Simulation summary

| formula | space group | method | formation energy [eV per atom] |
|---|---|---|---|
| Na2MgSn | Cmcm | DFT-PBE | -0.14 |
| Ce₃Si₅P | #189 | DFT-PBE | -0.70 |